DFT results

amorphous InGaZnO4 cooled from the melt at 270 K/ps, Ga atom (bonded to 4 O; 3.38 Å from the defect) at an O vacancy (charge +2; the missing O was bonded to 1 In and 3 Zn; nearest metals Zn at 1.9 Å, Zn at 2.1 Å, In at 2.6 Å, Zn at 2.9 Å and Ga at 3.3 Å) / HSE06 on r2SCAN geometries (remark: such values missed their lab check; a learned potential made the glass; includes a lasting rearrangement of the glass) / NQCC C_Q for Ga-71 32.8 MHz
amorphous In-Ga-Zn-O (In:Ga:Zn = 2:3:1), Ga atom (bonded to 4 O; 3.00 Å from the defect) at an O vacancy holding two H (charge 0; as two H on metals; the missing O was bonded to 1 In and 2 Ga; nearest metals Ga at 1.8 Å, In at 2.1 Å, Ga at 2.5 Å, Zn at 3.3 Å and Ga at 3.4 Å) / LAK on r2SCAN geometries (remark: such values missed their lab check; a learned potential made the glass) / NQCC C_Q for Ga-71 -22.2 MHz
amorphous In-Ga-Zn oxide (In:Ga:Zn = 4:2:3), Ga atom (with a share of the trapped electrons; neighbours O at 1.88, 1.89 and 1.95 Å; nearest metal Ga at 2.77 Å; 1.53 Å from the defect) at an O vacancy (charge 0; the missing O was bonded to 2 In and 2 Ga; nearest metals Ga at 1.5 Å, Ga at 1.9 Å, In at 2.4 Å, In at 2.5 Å and Zn at 3.5 Å) / r²SCAN (remark: such values missed their lab check; a learned potential made the glass; it may ionize in a larger cell) / NQCC C_Q for Ga-71 16.1 MHz / electric field gradient asymmetry parameter 0.67
amorphous Ga2O3, Ga atom (bonded to 4 O; to 5 O without the defect; 2.23 Å from the defect) at interstitial H (charge +1; as a hydroxyl; nearest metals Ga at 2.2 Å, Ga at 2.3 Å, Ga at 2.6 Å, Ga at 2.9 Å and Ga at 2.9 Å) / LAK on r2SCAN geometries (remark: such values missed their lab check; a learned potential made the glass; includes a lasting rearrangement of the glass) / NQCC C_Q for Ga-71 -20.0 MHz
amorphous indium gallium oxide with an atomic In:Ga ratio of 3:1, Ga atom (bonded to 4 O; 3.26 Å from the defect) at interstitial H (charge +1; as a hydroxyl; nearest metals In at 2.5 Å, In at 2.7 Å, In at 2.7 Å, In at 2.9 Å and In at 3.2 Å) / r²SCAN (remark: such values missed their lab check; a learned potential made the glass) / NQCC C_Q for Ga-71 18.8 MHz / electric field gradient asymmetry parameter 0.84
amorphous indium gallium oxide with an atomic In:Ga ratio of 2:1, Ga atom (bonded to 4 O; 3.37 Å from the defect) at an O vacancy (charge 0; the missing O was bonded to 3 In and 1 Ga; nearest metals In at 1.7 Å, In at 2.0 Å, Ga at 2.2 Å, In at 2.7 Å and Ga at 3.3 Å) / r²SCAN (remark: such values missed their lab check; a learned potential made the glass; includes a lasting rearrangement of the glass) / NQCC C_Q for Ga-71 26.1 MHz / electric field gradient asymmetry parameter 0.27
amorphous In-Ga oxide (In:Ga = 1:2), Ga atom (bonded to 5 O; 2.93 Å from the defect) at interstitial H (charge -1; as a hydroxyl; nearest metals Ga at 2.3 Å, Ga at 2.5 Å, In at 2.7 Å, Ga at 2.9 Å and In at 3.1 Å) / r²SCAN (remark: such values missed their lab check; a learned potential made the glass; metals trap two of the electrons, and in HSE06 such forms are almost never as stable as charge +1) / NQCC C_Q for Ga-71 -32.6 MHz / electric field gradient asymmetry parameter 0.61
amorphous In-Ga-Zn-O (In:Ga:Zn = 1:1:2), Ga atom (bonded to 4 O; 3.48 Å from the defect) at an O vacancy (charge 0; the missing O was bonded to 1 In, 1 Ga and 2 Zn; nearest metals In at 1.5 Å, Zn at 2.2 Å, Zn at 2.3 Å, Ga at 2.7 Å and Zn at 3.5 Å) / HSE06 on r2SCAN geometries (remark: such values missed their lab check; a learned potential made the glass) / NQCC C_Q for Ga-71 25.3 MHz
amorphous In-Ga-Zn-O (In:Ga:Zn = 2:1:1), Ga atom (bonded to 4 O; 3.38 Å from the defect) at an O vacancy (charge 0; the missing O was bonded to 1 In, 1 Ga and 1 Zn; nearest metals Ga at 1.5 Å, In at 1.9 Å, Zn at 2.5 Å, Ga at 3.4 Å and Zn at 3.5 Å) / LAK on r2SCAN geometries (remark: such values missed their lab check; a learned potential made the glass) / NQCC C_Q for Ga-71 16.7 MHz
amorphous In-Ga-Zn-O (In:Ga:Zn = 3:1:2), Ga atom (bonded to 4 O; 3.04 Å from the defect) at an O vacancy holding two H (charge +2; as one H on metal and a hydroxyl; the missing O was bonded to 2 In and 1 Ga; nearest metals Ga at 1.8 Å, In at 2.2 Å, In at 2.4 Å, Ga at 3.4 Å and Zn at 3.5 Å) / HSE06 on r2SCAN geometries (remark: such values missed their lab check; a learned potential made the glass) / NQCC C_Q for Ga-71 -17.9 MHz
amorphous In-Ga-Zn-O (In:Ga:Zn = 1:3:2), Ga atom (bonded to 4 O at 1.79 to 1.89 Å), sample 7, generated by quenching, no defect introduced / HSE06 on r2SCAN geometries (remark: such values missed their lab check; a learned potential made the glass) / NQCC C_Q for Ga-71 -25.9 MHz
amorphous In-Ga-Zn-O (In:Ga:Zn = 1:4:1), Ga atom (bonded to 4 O at 1.81 to 1.92 Å), sample 2, generated by quenching, no defect introduced / LAK on r2SCAN geometries (remark: such values missed their lab check; a learned potential made the glass) / NQCC C_Q for Ga-71 19.9 MHz
amorphous In-Ga-Zn-O (In:Ga:Zn = 2:1:2), Ga atom (bonded to 4 O at 1.84 to 1.97 Å), sample 3, generated by quenching, no defect introduced / LAK on r2SCAN geometries (remark: such values missed their lab check; a learned potential made the glass) / NQCC C_Q for Ga-71 28.0 MHz
amorphous In-Ga-Zn-O (In:Ga:Zn = 1:2:1), Ga atom (bonded to 4 O; 3.37 Å from the defect) at an O vacancy (charge 0; the missing O was bonded to 3 Ga; nearest metals Ga at 1.5 Å, Ga at 1.7 Å, Ga at 2.6 Å, Ga at 3.4 Å and Zn at 3.4 Å) / r²SCAN (remark: such values missed their lab check; a learned potential made the glass) / NQCC C_Q for Ga-71 -18.5 MHz / electric field gradient asymmetry parameter 0.89
amorphous indium gallium oxide with an atomic In:Ga ratio of 1:5, Ga atom (bonded to 4 O; to 5 O without the defect; 2.30 Å from the defect) at an O vacancy holding one H (charge +1; as H on metal; the missing O was bonded to 3 Ga; nearest metals Ga at 1.9 Å, Ga at 2.1 Å, Ga at 2.3 Å, In at 3.0 Å and Ga at 3.4 Å) / HSE06 on r2SCAN geometries (remark: such values missed their lab check; a learned potential made the glass) / NQCC C_Q for Ga-71 23.5 MHz